the aqueous cleavage of the Ti-N bond of Ti(NH2)3-NHTi(NH2)3 (a cluster model of a nitrogen-rich nitride of Ti) by H3PO4 (microsolvated by 3 extra waters, 1 mol/L etchant, metal binds the entering ligand first) was studied in B3LYP-D4/C-PCM (remark: this method missed its lab check; rough, as its top isn't a saddle; the metal has fewer neighbors than in many solids, so may react far more easily than its film; the metal may hold too few waters; ωB97M-V's barriers on metals are below measured ones; forms with a further bridge, which can be much lower, were left out), where its Gibbs energy change at 25 °C on going from the structure at the foot of the ωB97M-V barrier to the one at its top equals 38.4 kJ/mol.

A Zn atom (bonded to 4 O; 3.93 Å from the defect) at an O vacancy holding two H (charge 0; as two H on metals; the missing O was bonded to 2 In, 1 Ga and 1 Zn; nearest metals Zn at 2.0 Å, Ga at 2.4 Å, In at 2.5 Å, In at 2.5 Å and Ga at 3.3 Å) in low-density non-crystalline InGaZnO4 (mass density 4.75 g/cm³) was studied in LAK on r2SCAN geometries (remark: such values missed their lab check; a learned potential made the glass; the sign means little, as η is near 1), where its C_Q(⁶⁷Zn) equals -5.7 MHz.

Within transition-state theory on rev-vdW-DF2//r2SCAN+rVV10, Hf(NO3)4 adsorbed on a full inhibitor layer of (dimethylamino)trimethylsilane (bound by SiMe3(NMe2) + H* → SiC3H9* + C2H7N; 2.8 per nm²), less one molecule per cell, on amorphous SiO2 surface bearing 4.1 OH groups per nm² (1.45 nm² periodic slab, gas held at 10 Pa) (remark: not checked against measurements; one patch of a glass that a learned potential made; the slab has a lower form; with estimated vibrations) is found to have a log10(equilibrium coverage) of the molecularly adsorbed species at 250 °C, as a fraction of sites and with reactions neglected of -8.9.

Mo(321) (stepped surface) with N on one top-plane Mo site (N shifts off the site during geometry optimization) was studied in RPBE on rescaled rev-vdW-DF2 geometries (remark: the same calculation in rev-vdW-DF2 missed its lab check on pure metals; metastable, as the impurity lies lower away from the site), where its substitution energy E_sub with NH3 gas minus 3/2 H2 as the N reservoir and solid Mo as the Mo reservoir equals -0.03 eV and its E_seg (vs. equivalent site 4.0 Å deep, negative when this site is preferred) equals -2.75 eV.

Within DFT-PBEsol, the manganese–vacancy pair moving on the tantalum sublattice in theta-TaN (path: the lowest for long-range travel within one plane) (remark: not checked against measurements) is found to have an E_m of 3.18 eV, a pressure derivative of the migration barrier, dE_m/dP of 2.9 Å³, a strain derivative of the migration barrier for biaxial strain in the (001) plane (tensile positive) of -156 meV/%, a minimum strain derivative of the migration barrier over orientations, uniaxial stress along [100] (tensile strain positive) of -108 meV/% and a maximum strain derivative of the migration barrier over orientations, uniaxial stress along [100] (tensile strain positive) of 51 meV/%.

Within DFT (r2SCAN), Ru at the Σ3 (111)[1-10] symmetric tilt grain boundary (coherent twin) in fcc Cu (1.51 solute atoms per nm²) (remark: this method missed its lab check; the solute's site lies off the boundary plane) is found to have a solute segregation energy from its most stable site in bulk Cu to the most favourable segregation site (negative for exothermic segregation) of 0.05 eV.

An interstitial carbon atom in beta-Si3N4 in P63/m, hexagonal (charge +3, spin 1/2, about Cs symmetry, nucleus: Si with 4 N at 1.72 to 1.75 Å, 4.32 Å from the atom with the most spin) was studied in PBEsol on HSE06 geometries (remark: the isotropic part lacks core polarization), where its isotropic part of the ²⁹Si hyperfine tensor equals -16.7 MHz and its axial component b of the ²⁹Si hyperfine tensor (A∥ = a + 2b) equals -1.73 MHz.

A Mo atom (in ClMoO2; bonded to 2 O and Cl, and to Rh of the surface) of the adsorbed product of the step MoO2Cl2 → MoO2Cl* + Cl* on clean (111) surface of rhodium (surface concentration Γ = 1.01 nm⁻²) was studied in PBEsol ΔSCF on r2SCAN+rVV10 geometries (remark: its lab check passed, but had no case like this; its calibration, in a metal, may not carry over; the product may have lower forms; less sure for a transition metal in a compound), where its Mo 3d5/2 binding energy (referenced to the Fermi level, calibrated to one measured line) equals 229.38 eV.

a gallium dangling bond back-bonded to three nitrogen atoms near the interface of SiO2 on polar Al0.25Ga0.75N faces (0.6 Å into the Al0.25Ga0.75N from interface 1, the metal face, (0001), of Al0.25Ga0.75N against SiO2, total charge 0, reaction: among the atoms of Ga• + HF, a step that breaks O-H and forms O-H) was studied in DFT (r2SCAN) (remark: one path at one site in one model; a more direct path may be much lower; more than one step, with one saddle converged; the reactants have a lower arrangement; only H's modes are counted; not checked against measurements), where its ZPE(TS) − ZPE(initial state), H isotope equals -0.191 eV, its zero-point energy of the transition state minus that of the reactant state, with deuterium equals -0.135 eV, its zero-point shift of the backward barrier, protium equals -0.199 eV, its zero-point contribution to the barrier of the back reaction with deuterium equals -0.141 eV, its ΔE_ZPE (reaction, H) equals 0.007 eV and its ZPE correction to ΔE_rxn with D in place of H equals 0.005 eV.

Within HSE06 on r2SCAN geometries, an O atom (bonded to 1 Ga and 2 Zn; 3.83 Å from the defect) at interstitial H (charge -1; as a hydroxyl; nearest metals Zn at 2.4 Å, Zn at 2.4 Å, Zn at 2.6 Å, Zn at 2.7 Å and In at 2.7 Å) in amorphous mixed oxide of indium, gallium and zinc in the atomic proportions 1:3:6 (remark: such values missed their lab check; a learned potential made the glass; it may ionize in a larger cell; metals trap two of the electrons, and in HSE06 such forms are almost never as stable as charge +1) is found to have a ¹⁷O C_Q of 4.87 MHz.

HfO2:Fe (6.25 cat%) in the monoclinic P21/c phase with compensating V_O on 1.56% of sites (fully relaxed, single Hf30Fe2O63 SQS) was studied in r2SCAN+rVV10, where its mass density equals 9.851 g/cm^3 and its effective IR-active phonon frequency equals 342 cm-1.

the reaction CC(O)O* → CO2* + C* on Ru(10-15) was studied in RPBE//rev-vdW-DF2 (remark: not checked against measurements), where its reaction energy at infinite separation of the adsorbed species equals 0.22 eV.

Within DFT (r2SCAN), Ti2Ga3 in P4/m is found to have a unit-cell parameter a of 6.240 Å and a unit-cell parameter c of 3.978 Å. When it is measured, a = 6.284, c = 4.01 Å (Ti2Ga3 type (tP10), X-ray powder diffraction).

the dissociation step SiF3N(CH3)2(a) → N(CH3)2(a) + SiF3(a) on the Si-terminated C49-TiSi2(021) slab (bulk cell with a < c < b) was studied in rev-vdW-DF2 (remark: this method missed its lab check; DFT didn't follow the whole path), where its activation energy (E_a) relative to the adsorbed reactant state equals 0.68 eV and its saddle-point energy with respect to the gaseous reactant equals 0.15 eV.

[Cr(HPO4)(H2O)5]⁺(aq) (octahedral, quartet, ligand bound by 1 phosphoryl O, protonated at phosphoryl O; ligand, in any protonation state: phosphate) was studied in B3LYP-D4/C-PCM with 12 explicit outer waters, where its mean coordination bond length ⟨Cr–O(phosphoryl)⟩ equals 1.947 Å, its d_avg(Cr–OH₂) equals 2.006 Å, its total number of HBs donated to the outer solvating waters equals 8 and its number of hydrogen bonds accepted from outer-sphere water molecules equals 4.

An O atom (bonded to 1 In, 1 Ga and 1 Zn at 1.83 to 2.11 Å) in amorphous In-Ga-Zn oxide (In:Ga:Zn = 2:1:1) (defect-free, quenched sample 4) was studied in HSE06 on r2SCAN geometries (remark: such values missed their lab check; a learned potential made the glass), where its ¹⁷O C_Q equals -4.71 MHz.